Calculations on the reaction CH3* → CH2* + H* (decomposition of an adsorbed fragment; the group's H moves to a surface C atom that is two bonds from its site) at two neighbouring top atoms (C-CH3 and bare C) on otherwise H-covered diamond(111) (calculated in a cell of 0.88 square nanometers) with RPBE//r2SCAN+rVV10 (remark: r2SCAN+rVV10 missed its lab check on barriers) yield a reaction barrier of 1.16 eV and a barrier ΔE‡ to the back reaction of 1.05 eV. With r2SCAN+rVV10, we obtain for the reaction BH2* → BH* + H* (decomposition of an adsorbed fragment; the group's H moves to a surface Si atom that is three or more bonds from its site, and its B atom bonds to a surface Si atom that is bonded to its site) at the two atoms of one dimer (Si-BH2 and Si-H) on otherwise clean 2×1-reconstructed Si(001) with one C atom at the closest like top site that shares no bond with the site (cell cross-section 2.36 nm² parallel to the surface) (remark: this method missed its lab check on barriers; the reference surface relaxed to a lower form; the surface rearranged as it relaxed) an activation energy barrier (E_a) of 1.16 eV and a ΔE‡_rev of 0.76 eV. With optB88-vdW//r2SCAN+rVV10, we obtain for the reaction BuSH → C4H9S* + H* (by C-H scission; BuSH = butanethiol) on clean molybdenum (110) surface (cell footprint 1.12 nm²) (remark: r2SCAN+rVV10 missed its lab check on barriers) a transition-state energy relative to the adsorbed state of 0.74 eV and a transition-state level, with the zero of energy at the separated reactants of -1.11 eV. With rev-vdW-DF2//r2SCAN+rVV10, we obtain for the reaction Si2H6(g) + H* → SiH3* + SiH4(g) (exchange with a surface group; the molecule's Si atom gives one of its own H atoms to the leaving group, and takes the surface's) at a surface Si atom on H-covered Si(001)-2×1, strained by −1.5% in its plane (2.29 nm² cell) (remark: not checked against measurements) a forward reaction barrier from the adsorbed state of 1.74 eV, a ΔE‡ measured from the infinitely separated reactants of 1.41 eV, a reverse barrier height with respect to the products in their adsorbed state of 1.87 eV and an energetic span of the reaction path, desorption included (largest rise from any state to a later one) of 1.74 eV. With r2SCAN+rVV10, we obtain for the reaction O-H* + SiH(NMe2)3 → O-Si(NMe2)3* + H2 (SiH(NMe2)3 = tris(dimethylamino)silane) on amorphous SiO₂ with a methylated surface, used as a model of SiOCH, having 2.8 Si-CH₃ and 1.4 OH per square nanometer (cell footprint 1.45 nm²) (remark: this method missed its lab check on barriers; one patch of a glass that a learned potential made; the slab may have a lower form) a transition-state energy relative to the adsorbed state of 1.79 eV and a transition-state level, with the zero of energy at the separated reactants of 0.91 eV. Calculations on the reaction [C2H2O2]H* + RuO4 → [C2H2O2]ORuO2(OH)* at a full inhibitor layer of acetic acid (bound by AcOH → C2H3O2* + ½ H2; 7.6 per nm²) on clean ruthenium (0001) surface (cell footprint 1.57 nm²) with rev-vdW-DF2//r2SCAN+rVV10 (remark: not checked against measurements; from a constrained structure, not a true saddle; the adsorbed precursor is ionized, so this holds only at about one per cell) yield a transition-state energy relative to the adsorbed state of 1.34 eV. Calculations on the reaction OH* + Hacac → acac* + H2O (Hacac = acetylacetone (enol)) on amorphous HfO2 with 6.7 OH per nm² (1.19 nm² cell) with ωB97M-V//r2SCAN+rVV10 (remark: r2SCAN+rVV10 missed its lab check on barriers; one patch of a glass that a learned potential made) yield a transition-state energy relative to the adsorbed state of 0.47 eV and a transition-state level, with the zero of energy at the separated reactants of -1.05 eV. Calculations on the reaction BH3(g) → BH2* + H* (dissociative adsorption) at the two atoms of one dimer (bare Ge and bare Ge) on otherwise H-covered Ge(001) with a (2×1) reconstruction (cell cross-section 2.56 nm² parallel to the surface) with r2SCAN+rVV10 (remark: this method missed its lab check on barriers) yield a forward reaction barrier from the adsorbed state of 0.09 eV and a ΔE‡ measured from the infinitely separated reactants of -1.48 eV. Calculations on the reaction N-H* + Ru(EtCp)(dmpd) → N-Ru(EtCp)* + Hdmpd (Ru(EtCp)(dmpd) = (2,4-dimethylpentadienyl)(ethylcyclopentadienyl)ruthenium) on (3 NH₂ + 1 NH₃) per 4 top Al atoms on AlN(0001) (cell footprint 1.00 nm²) with r2SCAN+rVV10 (remark: this method missed its lab check on barriers; a higher saddle may lie on the way; crowded by its periodic images; the polar slab has an unscreened field) yield a transition-state energy relative to the adsorbed state of 2.74 eV and a transition-state level, with the zero of energy at the separated reactants of 1.94 eV. With r2SCAN+rVV10, we obtain for the reaction SiMe2(nBu)(NMe2) → SiMe2(nBu)* + NMe2* (SiMe2(nBu)(NMe2) = butyl(dimethylamino)dimethylsilane) on bare TiN(100) slab (cell footprint 1.16 nm²) (remark: this method missed its lab check on barriers; crowded by its periodic images) a transition-state energy relative to the adsorbed state of 1.34 eV and a transition-state level, with the zero of energy at the separated reactants of -0.20 eV. With PBE0-D3(BJ) on r2SCAN+rVV10 geometries, we obtain for the reaction Hf-O + NH3 → Hf-NH2 + H-O of one molecule with one Hf-O bond in HfSiO₄ in the amorphous state (attack on the Hf of one HfO6 unit, at a 1.97 Å bond selected for a low-lying TS and product, leaving O shared by 2 Hf at an angle of 107°) (remark: barely checked against measurements; a learned potential made the glass; other bonds change too; probably about 0.2 eV too low, to judge by coupled cluster on molecules; the search is unsure in glasses with a metal; includes the molecule's move from another atom, where it may react more easily; the attacked bond doesn't fully break) an activation barrier ΔE‡ referenced to the molecule's most stable precursor state at the bond of 1.78 eV. With HSE06-D3(BJ)//r2SCAN+rVV10, we obtain for the reaction B (adatom) + Si (top layer) → B (top layer) + Si (adatom) (an adatom's exchange into the top layer) on clean Si₀.₇₅Ge₀.₂₅(001)-(2×1) surface, pseudomorphically strained to Si (−1.0% strain) (cell cross-section 2.36 nm² parallel to the surface) (remark: not checked against measurements; one random arrangement of the alloy) an activation energy barrier (E_a) of 0.95 eV and a ΔE‡_rev of 1.26 eV. With HSE06-D3(BJ)//r2SCAN+rVV10, we obtain for the reaction [C6H6N]* + MoOCl4 → Cl* + [C6H6N]MoOCl3 at a full inhibitor layer of aniline (bound by aniline + OH* → C6H6N* + H2O; 4.5 per nm²) on amorphous Al₂O₃ with 7.2×10¹⁴ OH/cm² (cell footprint 1.11 nm²) (remark: not checked against measurements; a higher saddle may lie on the way; from a constrained structure, not a true saddle; its electronic state is in doubt; one patch of a glass that a learned potential made; the adsorbed precursor is ionized, so this holds only at about one per cell; the constraint may raise the top; the slab has a lower form) a transition-state energy relative to the adsorbed state of 3.31 eV. With r2SCAN+rVV10, we obtain for the reaction Zn(CH3)2(g) → ZnCH3* + CH3* (dissociative adsorption; ZnCH3 goes to the P atom and CH3 to the In atom) at two top atoms that surface each other across a trough (bare In and bare P) on clean InP (110) (cell cross-section 1.47 nm² parallel to the surface) (remark: this method missed its lab check on barriers) a forward reaction barrier from the adsorbed state of 0.22 eV, a ΔE‡ measured from the infinitely separated reactants of -0.77 eV, a ΔE‡_rev of 0.14 eV and an overall activation energy, largest rise from any state to a later one of 0.22 eV. With rev-vdW-DF2//r2SCAN+rVV10, we obtain for the etch step *NbF2 + *F → NbF3(g) (the Nb is an adatom, and takes F from the terrace) on Nb(110) whose terrace holds 7.3 F atoms per nm² (simulation cell with a 1.23 nm² cross-section parallel to the surface) (remark: not checked against measurements) a forward activation energy of 0.66 eV and an energy barrier of the back reaction from the adsorbed products of 0.04 eV. With optB88-vdW//r2SCAN+rVV10, we obtain for the reaction CoCp2 → C10H9Co* + H* (by C-H scission; CoCp2 = bis(cyclopentadienyl)cobalt) on clean tungsten (110) surface (cell footprint 1.13 nm²) (remark: r2SCAN+rVV10 missed its lab check on barriers; the adsorbed molecule has a nearly broken bond) a transition-state energy relative to the adsorbed state of 0.59 eV.